compound; symmetry; system; theory; result
NbPd6Zn; P4/mmm; neutral Nb vacancy, 32-atom cell; DFT-r2SCAN; density of states within about 0.4 eV of the Fermi level 0.740 states/eV per atom
Zr2PtSi2Ge; Pmn21; (100) surface, 6.0 Å film; DFT-r2SCAN; work function 4.19 eV